With DFT-r2SCAN, we obtain for the barium chromium nitride Ba₂Cr₂N₅ (space group I2₁3, No. 199) a total magnetic moment per atom of 0.1 μB/atom.
Calculations on the potassium silver copper fluoride K₂AgCuF₆ (space group R3, No. 146) with DFT-r2SCAN (remark: the magnetic order is undecided) yield a site magnetic moment (max.) of 1.20 μ_B, a μ_0M_s of 0.15 T and a min(E_non-FM) − E_FM of 0.0 meV per magnetic atom.